At the r2SCAN meta-GGA level, Cu₂Au₄Ga in I4/mmm shows an electrons per atom (filled shells, Cu 3d) of 9.8, a band centre from the Fermi level (filled shells, Cu 3d) of -2.66 eV, an electrons per atom (filled shells, Au 5d) of 9.7, a band centre from the Fermi level (filled shells, Au 5d) of -4.81 eV, an electrons per atom (filled shells, Ga 4s) of 1.3 and a band centre from the Fermi level (filled shells, Ga 4s) of -7.52 eV.